Computed values

The reaction Co(C5H5)* + H2 → CoH(C5H5)* + H* (with that H on an atom that held the fragment) on amorphous SiO2 with adsorbed O-Co(C5H5)* (OH density 4.1 per nm²) from the reaction of cobaltocene (CoCp2) with O-H* that releases cyclopentadiene (1.45 nm² cell) was studied in r2SCAN+rVV10 (remark: one patch of a glass that a learned potential made; the precursor's own reaction is doubtful; the slab has a lower form), where its r(H–O) for the bond formed, product structure equals 0.99 angstrom and its r(Co–H) for the bond formed, product structure equals 1.52 angstrom.